Simulation summary

Within PBE, La2SbO3(BO3) (Pm) is found to have a density of 5.75 g/cm³, an energy above competing phases of 93 meV/atom and a cohesive energy of 6.28 eV/atom.